DFT results

Task: estimate the r2SCAN+rVV10 result for HfCl4 adsorbed on a full inhibitor layer of 1,2-ethanedithiol (bound by ethanedithiol → C2H5S2* + ½ H2; 3.4 per nm²) on bare W(110) (1.48 nm² cell) (remark: it binds more strongly between the inhibitors).
Answer: smallest separation between an Cl atom of the molecule and an H atom of an inhibitor 2.57 Å, smallest separation between an Hf atom of the molecule and an S atom of an inhibitor 3.01 Å, Δz of the precursor's Hf from the undisturbed layer's top heavy atom, positive above it 1.3 Å and net Bader charge on the adsorbed molecule -0.15 e